Computed values

CrB-type TiB; DFT-r2SCAN; enthalpy of formation: -0.9 eV atom⁻¹; vs expt.: TiB (Pnma): formation enthalpy = -160 kJ/mol (298 K)
IrPt in R-3m; r2SCAN+D4; enthalpy of formation: 0.0 eV atom⁻¹
Y<sub>3</sub>ZrO in P4/mmm; r2SCAN+rVV10; enthalpy of formation: -1.2 eV atom⁻¹
Ti5TaN6 in C2/m; DFT-r2SCAN; enthalpy of formation: -1.8 eV atom⁻¹